DFT results

crystal; case; theory; remark; result
Si(001)-(2×1):H at an in-plane strain of −1.5%; "reaction Ge2H6(g) + H* → GeH3* + GeH4(g) (exchange with a surface group; the molecule's Ge atom gives one of its own H atoms to the leaving group, and takes the surface's) at a surface Si atom, in-plane supercell area 2.29 nm²"; transition-state theory on ωB97M-V//r2SCAN+rVV10; not checked against measurements; "log10 of the reaction rate per free site in s⁻¹ from the gas at 1 Torr and 400 °C -8.5; log10 of the reaction rate per free site in s⁻¹ from the gas at 1 Torr and 600 °C -5.8; log10 of the reaction rate per free site in s⁻¹ from the gas at 1 Torr and 800 °C -4.1; log10 of the reaction rate per free site in s⁻¹ from the gas at 1 Torr and 1000 °C -3.0; log10(k/s⁻¹) from the adsorbed state at 400 °C -0.5; log10(k/s⁻¹) from the adsorbed state at 600 °C 2.7"
α-cristobalite SiO₂(101) with 4.9 single Si-OH groups per nm²; "reaction O-HfCl3* + Me2NNH2 → O-HfCl2(NHNMe2)* + HCl (co-reactant's ligand exchange; following O-H* + HfCl4 → O-HfCl3* + HCl; the grafted Hf is bonded to one O and one OH of the surface), in-plane supercell area 1.63 nm²"; transition-state theory on ωB97M-V//r2SCAN+rVV10; "r2SCAN+rVV10 missed its lab check on barriers; a barrierless path may exist; a lower path may exist; the products lie above the transition state; the saddle may be that of another motion"; "log10 of the reaction rate per free site in s⁻¹ from the gas at 1 Torr and 200 °C 3.5; log10 of the reaction rate per free site in s⁻¹ from the gas at 1 Torr and 300 °C 3.1; log10 of the reaction rate per free site in s⁻¹ from the gas at 1 Torr and 400 °C 2.9; log10(k/s⁻¹) from the adsorbed state at 100 °C 1.3; log10(k/s⁻¹) from the adsorbed state at 200 °C 4.0; log10(k/s⁻¹) from the adsorbed state at 300 °C 5.8"